First-principles data

| Crystal | Symmetry | Case | Theory | Result |
|---|---|---|---|---|
| intermetallic ScAl | Pm-3m, cubic | Cr diffusing by the vacancy mechanism, substituting for Al, as a complex with a vacant Al site | r2SCAN | Bader atomic charge of chromium in the transition-state configuration -1.02 e; transition-state chromium magnetic moment 3.48 μ_B; relaxation volume ΔV_rel at the transition state 9.7 Å3; closest Cr-Sc contact in the saddle-point configuration 2.86 Å; closest Cr-Al contact in the saddle-point configuration 3.12 Å |
| rhodium silicide RhSi | Pnma, orthorhombic | Cr diffusing interstitially, cell setting with b < a < c | r2SCAN | Bader atomic charge of chromium in the transition-state configuration 0.84 e; transition-state chromium magnetic moment 2.98 μ_B; relaxation volume ΔV_rel at the transition state 18.3 Å3; closest Cr-Si contact in the saddle-point configuration 2.37 Å; closest Cr-Rh contact in the saddle-point configuration 2.42 Å |
| intermetallic RuTi | Pm-3m, cubic | Cr diffusing by the vacancy mechanism, substituting for Ru, as a complex with a vacant Ru site | r2SCAN | net atomic charge of Cr from Bader analysis, lowest-energy state -0.48 e; magnetic moment of Cr in the lowest-energy state 0 μ_B; defect-induced volume change upon relaxation, lowest-energy state -5.2 Å3; shortest Cr-Ti distance in the lowest-energy state 2.61 Å; shortest Cr-Ru distance in the lowest-energy state 3.07 Å |
| molybdenum nitride MoN | Pnma, orthorhombic | Cr on the Mo site (Cr_Mo) | r2SCAN | q_Bader(Cr) 1.45 e; local magnetic moment on Cr 2.08 μ_B; relaxation volume ΔV_rel -2.6 Å3; shortest Cr-N interatomic distance 2.09 Å |